Calculated properties

| crystal | symmetry | method | Fermi-level density of states g(E_F) in the presence of SOC [per eV per atom] |
|---|---|---|---|
| Pb3CoLa5 | P63/mcm | r2SCAN | 0.55 |
| Au4Sr2Ba | Immm | r2SCAN | 0.43 |